Relaxed structures from a DFT study of a C vacancy near the interface of SiO2 on 4H-SiC(1-100)

They can include metastable forms and reference structures, such as a clean host or a free molecule. Learned potentials proposed many of the starting structures, and made any amorphous part.

A periodic cell (C79H4O69Si112, charge -1, net moment 1 μB), relaxed in r2SCAN:
264
Lattice="12.3112 0 0 0 10.0772 0 -0.1149 0.7693 25.09" pbc="T T T"
Si 7.649 5.158 0.189
Si 4.562 5.268 0.169
C 7.785 7.063 0.21
C 1.519 7.177 0.242
C 4.636 7.183 0.154
H 3.07 10.022 0.172
Si 10.774 5.136 0.346
Si 1.51 5.286 0.311
C 10.765 7.028 0.371
Si 6.126 2.683 1.142
Si 3.058 2.775 1.114
C 9.177 4.532 1.122
C 6.106 4.568 1.056
Si 3.087 7.755 1.134
Si 6.191 7.762 1.066
Si 0.01 2.643 1.153
Si 9.209 2.688 1.225
C 0.017 4.529 1.162
C 3.07 4.669 1.172
Si 9.239 7.749 1.205
Si -0.005 7.753 1.185
C 3.074 9.623 1.195
C 6.195 9.646 1.163
C 9.217 9.644 1.179
C 12.26 9.631 1.19
Si 1.527 0.187 2.038
Si 4.621 0.196 2.028
C 1.558 2.079 2.016
C 4.579 2.095 2.003
Si 7.692 0.179 2.099
Si 10.748 0.177 2.098
C 7.66 2.077 2.07
C 10.769 2.071 2.062
Si 0.001 5.191 2.942
Si 3.086 5.242 2.939
Si 6.15 5.207 2.893
Si 9.208 5.2 2.919
C 0.002 7.093 2.939
C 3.088 7.131 2.916
C 6.18 7.107 2.862
C 9.234 7.097 2.95
Si 1.543 2.701 3.804
Si 4.602 2.704 3.803
Si 7.682 2.697 3.837
Si 10.763 2.693 3.829
C 1.554 4.589 3.811
C 4.621 4.594 3.81
C 7.684 4.585 3.822
C 10.755 4.579 3.798
Si 1.543 7.74 3.821
Si 4.635 7.744 3.792
Si 7.696 7.719 3.832
Si 10.773 7.719 3.843
C 1.528 9.628 3.813
C 4.623 9.634 3.806
C 7.694 9.609 3.852
C 10.76 9.608 3.85
Si -0.006 0.177 4.715
Si 3.073 0.18 4.699
Si 6.152 0.178 4.718
Si 9.229 0.164 4.746
C 0 2.07 4.685
C 3.07 2.076 4.693
C 6.14 2.073 4.696
C 9.224 2.062 4.712
Si 1.548 5.22 5.585
Si 4.632 5.222 5.598
Si 7.728 5.207 5.643
Si 10.759 5.202 5.592
C 1.542 7.115 5.597
C 4.63 7.119 5.578
C 7.703 7.1 5.608
C 10.775 7.098 5.606
C 0.013 4.584 6.411
Si -0.014 2.701 6.458
Si 3.064 2.705 6.469
Si 6.155 2.698 6.473
Si 9.235 2.708 6.49
C 3.083 4.595 6.486
C 6.163 4.583 6.484
C 9.275 4.576 6.535
Si -0.005 7.739 6.495
Si 3.082 7.74 6.481
Si 6.168 7.734 6.488
Si 9.246 7.697 6.529
C -0.006 9.623 6.484
C 3.067 9.63 6.476
C 6.155 9.625 6.487
C 9.232 9.599 6.512
C 10.771 2.048 7.348
C 1.511 2.083 7.343
C 4.606 2.076 7.326
C 7.691 2.072 7.365
Si 10.769 10.249 7.386
Si 1.521 10.267 7.369
Si 4.609 10.258 7.357
Si 7.698 10.254 7.384
Si 12.19 5.232 8.172
Si 3.05 5.233 8.273
Si 6.194 5.217 8.259
C -0.019 7.145 8.275
C 3.076 7.126 8.268
C 6.174 7.111 8.258
C 9.274 7.082 8.313
Si 9.547 5.119 8.521
Si 1.471 2.725 9.108
Si 4.598 2.712 9.08
Si 7.675 2.719 9.141
Si 10.7 2.742 9.107
C 1.439 4.609 9.12
Si 4.64 7.731 9.145
Si 1.518 7.758 9.144
C 4.604 9.618 9.124
C 4.623 4.601 9.165
C 7.733 4.586 9.152
Si 7.719 7.722 9.167
Si 10.753 7.771 9.204
C 7.697 9.623 9.154
C 1.503 9.652 9.152
C 10.765 9.662 9.177
C 3.041 2.066 9.901
C 6.107 2.07 9.962
Si 3.061 10.244 10.002
Si 6.139 10.263 9.997
C 9.188 2.094 10.052
C -0.044 2.158 10.08
Si -0.032 10.31 10.073
Si 9.222 10.291 10.059
Si 7.654 5.241 10.896
Si 1.427 5.26 10.886
C 4.655 7.123 10.935
C 1.501 7.151 10.924
Si 4.63 5.228 10.979
Si 10.544 5.331 11.036
C 7.679 7.146 10.96
C 10.704 7.229 11.028
Si 3.014 2.722 11.597
Si 6.051 2.688 11.71
C 2.993 4.608 11.718
Si 9.195 2.743 11.829
Si 3.092 7.711 11.768
Si -0.042 7.803 11.817
Si 6.167 7.809 11.836
C 3.062 9.586 11.792
C 6.128 9.683 11.771
Si -0.049 2.803 11.899
C 6.169 4.56 11.877
C 9.067 4.626 11.944
C 12.204 4.691 11.88
Si 9.173 7.854 11.89
C -0.025 9.669 11.879
C 9.209 9.725 11.854
C 1.585 2.08 12.632
C 4.49 2.105 12.585
C 7.576 2.131 12.65
Si 4.578 10.292 12.648
C 10.726 2.119 12.722
Si 1.555 10.256 12.677
Si 7.635 10.348 12.68
Si 10.752 10.328 12.787
O 3.243 6.938 13.227
O 8.598 4.936 13.315
O 12.242 7.141 13.323
Si 2.941 5.344 13.426
O 6.369 7.498 13.472
O 8.97 7.58 13.523
Si 7.054 4.433 13.572
Si 0.034 5.53 13.575
H 10.685 2.512 13.747
O 2.097 2.532 13.946
O 7.212 2.813 13.91
Si 3.739 2.791 14.116
H 4.609 9.841 14.056
O 1.511 5.242 14.165
O 7.594 9.729 14.197
O 1.705 9.751 14.217
O 3.952 4.42 14.314
Si 7.643 8.099 14.335
O 10.808 9.858 14.366
O 11.343 5.108 14.778
O 6.508 5.094 14.907
O 4.187 2.114 15.494
O 2.773 7.768 15.74
Si 1.734 9.022 15.652
O 7.628 7.815 15.934
Si 11.165 9.426 15.885
O 0.214 8.536 15.957
Si 11.295 4.7 16.337
O 10.987 3.11 16.444
Si 6.051 5.172 16.437
O 5.046 6.442 16.522
O 9.938 8.679 16.598
O 11.484 0.626 16.812
Si 3.949 7.56 16.847
O 2.236 10.115 16.758
Si 4.145 2.865 16.925
O 5.428 3.811 17.053
O 2.9 3.89 17.06
O 0.401 4.955 17.125
O 10.085 5.466 17.068
O 4.583 9.06 17.12
Si 8.489 8.355 17.232
O 7.388 5.275 17.289
Si 11.665 2.053 17.463
O 0.902 2.448 17.712
Si 3.534 10.176 17.737
Si 1.489 3.957 17.82
O 4.1 1.605 17.95
Si 8.775 5.544 18.013
O 7.768 9.649 17.958
O 3.195 7.14 18.227
O 8.658 7.154 18.348
O 11.006 2.165 18.93
O 8.89 4.375 19.155
O 3.143 9.621 19.214
O 1.785 4.363 19.357
Si 8.018 10.209 19.493
Si 3.312 8.04 19.57
O 9.591 9.794 19.616
O 7.892 1.793 19.781
O 4.808 7.799 20.13
Si 8.559 3.257 20.318
O 11.695 8.166 20.36
Si 11.275 2.175 20.529
O 2.087 7.612 20.506
O 7.013 9.321 20.466
Si 10.671 9.385 20.745
Si 1.206 4.35 20.866
O 11.535 0.654 21.036
O 0.203 3.089 21.007
O 9.903 2.803 21.109
O 0.382 5.742 21.072
Si 0.607 7.349 21.091
Si 6.106 8.071 21.054
O 6.926 6.675 21.22
O 7.775 4.185 21.433
O 2.447 4.153 21.926
O 9.673 8.992 21.946
Si 7.798 5.656 22.154
O 9.239 6.439 22.329
O 5.495 8.335 22.52
O 0.617 7.9 22.595
Si 9.377 7.898 23.067
O 2.954 8.957 23.116
Si 2.768 4.508 23.479
Si 4.492 8.921 23.62
O 4.124 5.414 23.739
O 7.32 5.477 23.706
Si 1.425 8.788 23.657
O 0.792 10.303 23.684
O 4.988 10.486 23.74
O 7.667 0.889 23.858
O 10.514 0.864 23.888
O 1.487 5.426 23.894
O 8.001 8.238 23.902
H 10.71 5.497 24.022
O 10.655 8.125 24.042
Si 12.003 1.032 24.566
Si 6.194 1.107 24.562
Si 9.09 1.196 24.604
O 2.884 3.258 24.55
O 5.984 2.717 24.748
O -0.071 2.651 24.758
O 9.096 2.819 24.81

A periodic cell (C79H4O69Si112, charge +2), relaxed in r2SCAN:
264
Lattice="12.3112 0 0 0 10.0772 0 -0.1149 0.7693 25.09" pbc="T T T"
Si 4.537 5.296 0.148
C 4.613 7.208 0.139
Si 7.631 5.183 0.163
C 7.767 7.088 0.188
C 1.503 7.2 0.226
H 3.049 10.049 0.164
Si 10.763 5.163 0.325
Si 1.492 5.311 0.29
C 10.751 7.054 0.354
C 6.084 4.595 1.038
Si 6.17 7.792 1.029
Si -0.001 2.672 1.139
Si 6.105 2.711 1.116
Si 3.04 2.803 1.103
C 9.165 4.561 1.111
Si 3.068 7.782 1.107
C 6.177 9.675 1.145
Si 9.197 2.718 1.204
C 0.002 4.556 1.161
C 3.044 4.695 1.171
Si 9.223 7.779 1.173
Si 12.294 7.781 1.157
C 3.056 9.65 1.188
C 9.204 9.674 1.163
C 12.248 9.659 1.179
Si 1.511 0.215 2.022
Si 4.606 0.225 2.003
C 1.542 2.107 2.021
C 4.563 2.122 1.994
Si 7.676 0.211 2.063
Si 10.736 0.207 2.07
C 7.645 2.107 2.052
C 10.756 2.102 2.058
Si 6.114 5.241 2.845
C 6.157 7.139 2.84
Si -0.014 5.223 2.923
Si 9.194 5.236 2.885
Si 3.056 5.274 2.924
C -0.012 7.123 2.928
C 9.218 7.131 2.934
C 3.066 7.161 2.908
Si 1.532 2.726 3.795
Si 4.581 2.732 3.777
Si 7.66 2.726 3.802
Si 10.757 2.724 3.808
C 1.52 4.617 3.835
C 4.593 4.623 3.789
C 7.656 4.615 3.778
C 10.74 4.612 3.801
Si 1.527 7.769 3.803
Si 4.614 7.777 3.764
Si 7.672 7.762 3.78
Si 10.761 7.756 3.804
C 7.68 9.649 3.834
C 10.749 9.643 3.842
C 1.515 9.655 3.816
C 4.609 9.664 3.798
Si -0.017 0.202 4.702
Si 3.063 0.206 4.686
Si 6.137 0.213 4.692
Si 9.215 0.205 4.706
C -0.013 2.1 4.695
C 3.058 2.103 4.697
C 6.124 2.107 4.68
C 9.214 2.103 4.701
Si 7.635 5.261 5.534
Si 1.527 5.252 5.598
Si 4.589 5.254 5.552
Si 10.753 5.256 5.557
C 1.523 7.142 5.604
C 7.675 7.146 5.574
C 10.758 7.14 5.593
C 4.608 7.15 5.566
Si 0 2.716 6.45
Si 6.126 2.729 6.437
C 6.118 4.624 6.443
C 9.217 4.609 6.446
Si 9.22 7.782 6.44
Si 3.062 2.724 6.463
Si 9.211 2.714 6.46
C 3.062 4.617 6.493
C 12.265 4.609 6.492
Si -0.02 7.761 6.479
Si 3.072 7.767 6.474
Si 6.14 7.784 6.458
C -0.018 9.646 6.499
C 3.062 9.653 6.481
C 6.149 9.664 6.481
C 9.224 9.662 6.498
C 4.607 2.101 7.334
C 7.677 2.104 7.337
C 1.509 2.096 7.36
C 10.774 2.105 7.359
Si 1.524 10.276 7.372
Si 4.605 10.282 7.357
Si 7.684 10.29 7.371
Si 10.766 10.268 7.383
Si 9.027 5.332 8.105
Si 0.008 5.253 8.25
Si 6.083 5.288 8.193
C 6.154 7.173 8.24
C 9.216 7.154 8.244
Si 3.074 5.247 8.272
C 3.073 7.139 8.273
C 12.268 7.138 8.291
C 7.607 4.657 9.035
Si 10.831 2.648 9.112
Si 1.523 2.706 9.126
Si 4.62 2.718 9.089
Si 7.647 2.788 9.062
C 4.618 9.641 9.136
C 1.502 4.596 9.153
C 4.625 4.611 9.173
Si 1.532 7.757 9.165
Si 4.633 7.759 9.155
Si 7.688 7.773 9.179
Si 10.726 7.764 9.185
C 1.51 9.645 9.163
C 7.724 9.699 9.179
C 10.748 9.691 9.199
C 3.074 2.057 9.917
C 6.155 2.098 9.979
C 9.252 2.589 10.002
Si 3.079 10.235 10.023
Si 6.149 10.287 10.023
C -0.005 2.127 10.126
Si -0.006 10.273 10.101
Si 9.237 10.364 10.134
Si 7.732 5.113 10.842
Si 10.793 5.133 10.92
Si 1.527 5.239 10.921
C 1.537 7.125 10.937
C 4.693 7.109 10.937
C 7.737 7.069 10.942
C 9.314 3.9 11.043
Si 4.696 5.217 10.999
C 10.709 7.061 10.968
Si 3.061 2.69 11.623
C 3.068 4.581 11.745
Si 6.117 2.657 11.759
Si -0.017 7.743 11.81
Si 3.137 7.691 11.792
Si 6.205 7.766 11.849
C 3.091 9.559 11.801
C 6.173 9.655 11.782
C 6.292 4.525 11.908
C -0.023 4.629 11.904
Si 9.191 7.786 11.882
C -0.025 9.624 11.89
C 9.248 9.72 11.882
Si -0.003 2.743 11.98
C 4.53 2.071 12.588
C 1.631 2.031 12.651
Si 9.219 3.073 12.685
Si 1.585 10.199 12.708
Si 4.61 10.258 12.671
Si 7.659 10.303 12.744
C 7.578 2.081 12.821
Si 10.776 10.298 12.868
C 10.821 2.118 12.976
O 3.293 6.912 13.238
O 12.223 7.098 13.308
Si 3.003 5.32 13.461
O 6.4 7.445 13.465
O 8.977 7.443 13.486
O 8.705 4.379 13.591
Si 0.07 5.508 13.625
Si 7.054 4.308 13.71
H 11.113 2.299 14.025
O 2.137 2.493 13.952
O 6.92 2.674 14.03
Si 3.785 2.742 14.149
H 4.642 9.803 14.075
O 1.556 5.223 14.162
O 7.657 9.627 14.221
O 1.713 9.689 14.231
O 4.005 4.376 14.322
Si 7.677 8 14.364
O 10.815 9.726 14.387
O 11.364 5.055 14.777
O 6.508 5.135 14.929
O 4.208 2.064 15.52
O 2.811 7.736 15.744
Si 1.76 8.978 15.692
O 7.68 7.722 15.947
Si 11.191 9.355 15.936
O 0.242 8.472 15.976
O 11.005 3.065 16.429
Si 11.306 4.656 16.361
Si 6.063 5.159 16.489
O 5.064 6.425 16.567
O 9.961 8.619 16.635
O 11.515 0.595 16.786
O 2.252 10.089 16.769
Si 3.961 7.539 16.89
Si 4.158 2.83 16.956
O 5.445 3.776 17.042
O 2.915 3.86 17.056
O 0.422 4.921 17.107
O 10.093 5.43 17.063
O 4.592 9.039 17.152
O 7.417 5.226 17.304
Si 8.508 8.302 17.273
Si 11.683 2.014 17.47
O 0.917 2.418 17.706
Si 1.505 3.927 17.826
Si 3.539 10.15 17.776
O 7.765 9.598 17.95
O 4.105 1.579 17.98
Si 8.8 5.497 18.041
O 3.175 7.12 18.243
O 8.675 7.103 18.38
O 11.012 2.13 18.924
O 8.923 4.329 19.167
O 3.125 9.593 19.239
O 1.783 4.347 19.356
Si 8.015 10.183 19.487
Si 3.297 8.012 19.596
O 9.592 9.768 19.589
O 7.89 1.763 19.775
O 4.798 7.771 20.137
Si 8.565 3.216 20.329
O 11.678 8.128 20.345
Si 11.28 2.138 20.528
O 2.076 7.576 20.528
O 7.011 9.296 20.457
Si 10.668 9.359 20.722
Si 1.193 4.33 20.862
O 0.203 3.059 21.001
Si 6.102 8.053 21.048
O 11.548 10.693 21.021
O 9.904 2.749 21.117
O 0.363 5.715 21.08
Si 0.586 7.321 21.088
O 6.921 6.657 21.22
O 7.789 4.163 21.437
O 2.436 4.142 21.924
O 9.661 8.992 21.927
Si 7.797 5.639 22.143
O 9.231 6.433 22.343
O 5.495 8.336 22.518
O 0.588 7.899 22.589
Si 9.363 7.905 23.047
O 2.937 8.967 23.094
Si 2.749 4.514 23.464
Si 1.407 8.803 23.623
Si 4.476 8.938 23.587
O 4.099 5.428 23.738
O 7.308 5.473 23.701
O 0.783 10.322 23.674
O 4.967 10.503 23.724
O 7.652 0.918 23.843
O 10.506 0.889 23.874
O 1.466 5.43 23.89
O 7.99 8.264 23.891
H 10.709 5.505 24.009
O 10.638 8.147 24.031
Si 6.174 1.133 24.529
Si 11.996 1.058 24.541
Si 9.079 1.226 24.573
O 2.867 3.274 24.554
O 5.962 2.743 24.733
O -0.08 2.677 24.755
O 9.09 2.847 24.797

A periodic cell (C79H4O69Si112, charge -2), relaxed in r2SCAN:
264
Lattice="12.3112 0 0 0 10.0772 0 -0.1149 0.7693 25.09" pbc="T T T"
C 4.613 7.197 0.146
Si 7.63 5.169 0.184
Si 4.537 5.281 0.162
C 7.767 7.074 0.201
C 1.498 7.187 0.235
H 3.043 10.036 0.171
Si 10.757 5.147 0.346
Si 1.487 5.295 0.309
C 10.749 7.039 0.369
C 6.078 4.58 1.033
Si 6.102 2.695 1.131
Si 3.036 2.785 1.119
C 9.159 4.543 1.114
Si 3.064 7.768 1.134
Si 6.17 7.777 1.057
Si 9.192 2.699 1.221
Si 12.303 2.652 1.155
C -0.002 4.539 1.161
C 3.047 4.681 1.165
Si 9.221 7.761 1.202
Si 12.287 7.763 1.188
C 3.051 9.635 1.193
C 12.242 9.641 1.189
C 6.174 9.659 1.155
C 9.2 9.656 1.175
Si 1.507 0.199 2.046
Si 4.599 0.209 2.026
C 1.539 2.09 2.017
C 4.559 2.107 1.997
Si 7.672 0.195 2.093
Si 10.731 0.189 2.103
C 7.637 2.09 2.052
C 10.75 2.083 2.06
C 6.155 7.122 2.845
Si 6.113 5.221 2.865
Si 9.185 5.213 2.914
Si 12.292 5.202 2.947
Si 3.056 5.254 2.937
C 3.062 7.143 2.911
C 9.214 7.111 2.943
C 12.293 7.104 2.938
Si 1.52 2.711 3.813
Si 4.578 2.716 3.803
Si 7.657 2.711 3.823
Si 10.748 2.701 3.836
C 1.531 4.601 3.813
C 4.592 4.607 3.793
C 7.636 4.6 3.771
C 10.734 4.591 3.798
Si 7.672 7.742 3.817
Si 10.755 7.734 3.846
Si 1.52 7.753 3.83
Si 4.61 7.759 3.787
C 1.508 9.639 3.817
C 4.603 9.648 3.8
C 7.675 9.628 3.841
C 10.743 9.621 3.851
Si 3.053 0.192 4.705
Si 6.133 0.195 4.714
Si 9.211 0.185 4.747
Si 12.286 0.187 4.736
C -0.015 2.08 4.69
C 3.051 2.087 4.695
C 6.119 2.089 4.686
C 9.197 2.077 4.694
Si 1.517 5.233 5.6
Si 4.594 5.233 5.585
Si 7.655 5.235 5.567
Si 10.74 5.22 5.595
C 1.519 7.129 5.602
C 4.605 7.132 5.566
C 7.673 7.129 5.584
C 10.753 7.114 5.604
C -0.008 4.596 6.428
C 9.173 4.599 6.406
Si 3.039 2.713 6.482
Si 6.136 2.714 6.47
Si 9.228 2.718 6.488
Si 12.263 2.715 6.485
C 3.061 4.604 6.484
C 6.122 4.603 6.459
Si 9.222 7.733 6.513
Si 12.279 7.732 6.525
Si 3.062 7.752 6.485
Si 6.143 7.756 6.476
C 3.052 9.64 6.477
C 6.139 9.644 6.479
C 9.225 9.636 6.514
C 12.28 9.635 6.507
C 4.593 2.086 7.325
Si 10.757 0.268 7.425
C 1.497 2.091 7.363
C 7.672 2.096 7.356
C 10.749 2.156 7.372
Si 1.504 10.275 7.384
Si 4.595 10.269 7.359
Si 7.686 10.28 7.38
Si 6.118 5.237 8.244
C 6.154 7.131 8.24
Si -0.029 5.083 8.274
Si 9.196 5.087 8.252
Si 3.07 5.231 8.286
C 3.07 7.128 8.265
C 9.237 7.065 8.279
C 12.267 7.062 8.297
Si 4.599 2.71 9.087
Si 7.678 2.727 9.146
C 7.596 4.606 9.12
Si 4.63 7.741 9.139
Si 7.706 7.742 9.15
C 4.604 9.62 9.122
C 7.707 9.646 9.147
Si 1.483 2.709 9.156
Si 10.711 3.434 9.216
C 1.564 4.593 9.155
C 4.611 4.6 9.163
Si 1.503 7.733 9.152
Si 10.743 7.728 9.191
C 1.495 9.635 9.158
C 10.767 9.65 9.177
C 3.069 2.046 9.92
C 6.11 2.068 9.96
C 9.208 2.182 10.04
Si 3.06 10.231 10.006
Si 6.145 10.267 9.991
Si 9.256 10.367 10.033
Si -0.037 10.355 10.079
C 0.02 2.169 10.152
Si 1.489 5.23 10.924
Si 7.672 5.234 10.873
C 1.531 7.124 10.935
C 4.674 7.113 10.927
C 7.693 7.138 10.939
Si 4.653 5.216 10.978
C 10.729 7.106 10.99
Si 10.711 5.139 11.11
Si 3.038 2.694 11.62
Si 6.08 2.672 11.709
Si 9.217 2.722 11.815
C 3.044 4.586 11.761
Si 3.119 7.694 11.772
Si -0.026 7.759 11.802
Si 6.188 7.8 11.822
C 3.081 9.564 11.795
C 6.148 9.672 11.763
C 9.238 9.709 11.824
Si 0.012 2.763 11.94
C 6.2 4.548 11.869
C 9.105 4.596 11.921
Si 9.204 7.818 11.851
C -0.018 9.631 11.876
C 0.013 4.654 12.013
C 4.528 2.085 12.598
Si 4.6 10.273 12.646
C 1.628 2.045 12.681
C 7.605 2.118 12.652
C 10.749 2.099 12.732
Si 1.567 10.224 12.674
Si 7.666 10.335 12.662
Si 10.77 10.307 12.777
O 3.304 6.926 13.235
O 8.615 4.964 13.276
O -0.027 7.131 13.327
Si 3.005 5.333 13.463
O 6.399 7.484 13.459
O 9.002 7.576 13.496
Si 7.088 4.427 13.554
Si 0.133 5.533 13.639
H 10.682 2.477 13.761
O 7.249 2.813 13.915
O 2.155 2.491 13.997
Si 3.792 2.764 14.131
H 4.632 9.813 14.053
O 1.72 9.711 14.217
O 7.622 9.717 14.185
O 4.014 4.393 14.344
O 1.605 5.283 14.269
Si 7.678 8.088 14.31
O 10.822 9.83 14.367
O 11.409 5.144 14.832
O 6.548 5.091 14.897
O 4.257 2.09 15.512
Si 1.756 9.007 15.653
O 2.797 7.755 15.752
O 7.666 7.807 15.916
Si 11.186 9.419 15.882
O 0.236 8.53 15.985
Si 11.341 4.712 16.374
Si 6.086 5.16 16.422
O 11.019 3.124 16.462
O 5.077 6.429 16.528
O 9.965 8.682 16.622
O 11.504 0.63 16.801
O 2.27 10.109 16.751
Si 4.193 2.847 16.934
Si 3.975 7.542 16.851
O 5.465 3.808 17.066
O 2.937 3.858 17.08
O 10.134 5.477 17.116
O 4.612 9.04 17.134
O 0.443 4.948 17.174
Si 8.504 8.354 17.222
O 7.43 5.264 17.269
Si 11.686 2.048 17.465
O 0.923 2.432 17.737
Si 3.562 10.165 17.733
Si 1.528 3.934 17.84
O 4.141 1.587 17.963
Si 8.798 5.547 18.018
O 7.772 9.644 17.951
O 3.216 7.12 18.23
O 8.659 7.156 18.349
O 11.012 2.155 18.928
O 8.896 4.378 19.164
O 3.15 9.61 19.208
O 1.826 4.338 19.378
Si 8.017 10.207 19.484
Si 3.317 8.031 19.565
O 9.591 9.798 19.612
O 7.89 1.792 19.775
O 4.81 7.794 20.134
Si 8.558 3.255 20.317
O 11.694 8.163 20.348
Si 11.275 2.168 20.526
O 2.086 7.608 20.497
O 7.012 9.322 20.462
Si 10.671 9.381 20.738
Si 1.209 4.344 20.869
O 11.539 0.648 21.034
O 0.197 3.089 21.004
O 9.9 2.793 21.107
O 0.385 5.739 21.058
Si 0.606 7.348 21.081
Si 6.104 8.075 21.058
O 6.924 6.678 21.221
O 7.774 4.184 21.433
O 2.438 4.146 21.937
O 9.672 8.986 21.936
Si 7.796 5.657 22.153
O 9.237 6.44 22.323
O 5.484 8.344 22.518
O 0.61 7.905 22.582
Si 9.373 7.899 23.064
O 2.936 8.968 23.106
Si 2.748 4.516 23.487
Si 4.474 8.931 23.616
O 4.099 5.43 23.73
O 7.313 5.482 23.699
Si 1.408 8.796 23.653
O 0.77 10.309 23.678
O 4.972 10.496 23.727
O 7.651 0.9 23.854
O 10.498 0.873 23.884
O 1.463 5.433 23.89
O 7.993 8.241 23.89
H 10.698 5.512 24.021
O 10.649 8.132 24.038
Si 11.986 1.04 24.569
Si 6.175 1.119 24.557
Si 9.074 1.207 24.604
O 2.867 3.266 24.552
O 5.959 2.729 24.734
O -0.087 2.66 24.755
O 9.083 2.83 24.802
